DFT results

Within r²SCAN, the carbon–selenium complex (C$_{\mathrm{P}}$–Se$_{\mathrm{P}}$) in zinc-blende indium phosphide (charge 0, Cs symmetry, local vibrational mode: the highest of 3, mainly a stretch of In-C) is found to have a mode frequency (harmonic) of 549 1/cm, a harmonic frequency calculated in the 64-atom host supercell with one k-point of 548 1/cm and a harmonic LVM frequency (defect carbon as ¹³C instead of ¹²C) of 528 1/cm.